DFT results

NiCoGeSi(001) surface in #4, 4.5 Å thick film | PBEsol | mean distance to the nearest neighbour: 2.330 Å | distance between the film's outermost nuclei: 3.094 Å | shortest distance between two atoms: 2.276 Å
Ti3ZrO8 in #65 | HSE06 | calculated smallest direct gap: 3.736 eV